DFT results

formula  case  theory  remark  energy of the heaped or upright form less the flat-lying form [eV]
palladium cluster containing 2 atoms on alpha-cristobalite SiO2(101), single silanol density 4.9 per nm²  no reaction with the surface  HSE06+D3(BJ)//r2SCAN+rVV10  the same calculation in r2SCAN+rVV10 missed its lab check  0.57